Computed values

VGa2I8 [No. 12]; HSE06; theoretical smallest valence-to-conduction band separation at the same k-point 2.53 eV; bandgap calculated with spin–orbit coupling (SOC) 2.47 eV
Fe3Ti [No. 63]; r2SCAN; shortest Fe–Fe distance 2.48 Å; distance between the nearest titanium and iron atoms 2.49 Å
CuMnGaSe3 [Cm]; r2SCAN; hole effective mass along b 0.35 m0; hole eff. mass (2° from c) 2.6 m0; hole effective mass at 2° from the a* axis 36 m0
MgCr3VS8 [R3m]; r2SCAN; elastic constant C11 114 GPa; elastic constant C12 49.1 GPa; elastic constant C13 38.2 GPa; elastic constant C33 114 GPa; elastic constant C44 29.0 GPa; elastic constant C14 7.9 GPa
Zn10Pd2Sc [No. 69]; r2SCAN; interband ε_2 at 3 eV 17; interband ε_2 at 5 eV 4.8
Os2La2Cl [No. 194]; r²SCAN+rVV10; n(Cl 3p) per atom summed over filled states 5.4; band center ε_3p − E_F of occupied Cl states -6.51 eV
LiPuO6P [No. 2]; r2SCAN; average volume per atom 13.2 Å3/atom
In2Mg2LaBa [No. 164]; r2SCAN; Drude plasma energy ħΩ_p 2.48 eV; root-mean-square Fermi velocity 4.41 ×10⁵ m/s; product of electrical resistivity ρ and carrier mean free path λ 36.6 ×10⁻¹⁶ Ω m²; minimum plasma frequency 1.41 eV; highest plasma frequency ω_p in any direction 2.87 eV; ρ × λ (best axis) 27.6 ×10⁻¹⁶ Ω m²